First-principles data

- amorphous InGaZnO$_4$ with a low mass density of 5.24 g cm⁻³, Ga atom (with a share of the trapped electrons; neighbours O at 1.86, 1.87 and 1.91 Å; nearest metal In at 2.64 Å; 2.85 Å from the defect) at interstitial H (charge -1; as a hydroxyl; nearest metals Zn at 2.7 Å, In at 2.8 Å, Ga at 2.8 Å, In at 3.0 Å and Zn at 3.1 Å): HSE06 on r2SCAN geometries (remark: such values missed their lab check; a learned potential made the glass; metals trap two of the electrons, and in HSE06 such forms are almost never as stable as charge +1; includes a lasting rearrangement of the glass; the sign means little, as η is near 1) ⁷¹Ga quadrupole coupling constant (C_Q) 16.6 MHz, η (EFG) 0.90